formula & method & remark & result \\
\hline
amorphous germanium-selenium (36 at.% Ge and 64 at.% Se) & r²SCAN & a learned potential made the glass & total dielectric constant (electronic + ionic) 9.20 \\
amorphous Si48Se29Te23 & r2SCAN+rVV10 & a learned potential made the glass & density 3.627 g/cm³; Young's modulus (Y) 28.1 GPa; average CN 2.97; average bond length 2.391 Å; formation energy per atom (E$_{form}$) -0.127 eV atom⁻¹ \\
a-Al-Mg-P-O (cation ratio Al:Mg:P = 68:18:14) & r2SCAN+rVV10 & a learned potential made the glass & density 2.987 g/cm³; Young's modulus (Y) 121 GPa; mean coordination of the cations 4.54; average bond length 1.813 Å; formation energy per atom (E$_{form}$) -3.06 eV atom⁻¹ \\
a-B-Ge-Si-O (cation ratio B:Ge:Si = 44:36:20) & r²SCAN & a learned potential made the glass & total dielectric constant (electronic + ionic) 4.34 \\
amorphous germanium-silicon-selenium (14 at.% Ge, 19 at.% Si and 67 at.% Se) & r2SCAN with HSE06's shift & a learned potential made the glass; this method failed a lab check: Tauc gap, between like materials & calculated band gap energy by the Tauc method 1.65 eV \\
amorphous Y-doped ZrO$_{2}$ (11 cation % Y) & r²SCAN & a learned potential made the glass & total dielectric constant (electronic + ionic) 24.3 \\
a-Zr$_{27.1}$Al$_{13.3}$O$_{30.4}$N$_{29.2}$ & r²SCAN & a learned potential made the glass & total dielectric constant (electronic + ionic) 23.0 \\
amorphous Sr-doped HfO$_{2}$ (17 cation % Sr) & r2SCAN with HSE06's shift & a learned potential made the glass & calculated band gap energy by the Tauc method 5.43 eV; refractive index at a wavelength of 633 nm 2.033 \\
amorphous Nb53Ta47 oxide & r²SCAN & a learned potential made the glass & total dielectric constant (electronic + ionic) 21.8 \\
a-IGTO (In:Ga:Sn = 57:28:15) & r²SCAN & a learned potential made the glass & total dielectric constant (electronic + ionic) 14.7 \\
a-Si:H (40 at.% H, 2.001 g/cc) & r2SCAN+rVV10 & a learned potential made the glass & Young's modulus (Y) 69.7 GPa; average CN 3.98; average bond length 2.333 Å; formation energy per atom (E$_{form}$) 0.196 eV atom⁻¹; pressure 3.0 GPa \\
amorphous As39Se42S19 & r2SCAN with HSE06's shift & a learned potential made the glass; this method failed a lab check: Tauc gap, between like materials & calculated band gap energy by the Tauc method 1.72 eV \\